DFT results

| Compound | Space group | Functional | Result |
|---|---|---|---|
| NaLi2LaP2 | P-3m1 | r2SCAN | CBM effective mass 0.54 mₑ |
| SrLaRhO4 | I4mm, #107 | r2SCAN | optical absorption per unit volume of a small spherical particle in water between 400 and 700 nm 6.6 μm²/μm³; optical absorption per unit volume of a small spherical particle in water between 700 and 1350 nm 0.75 μm²/μm³ |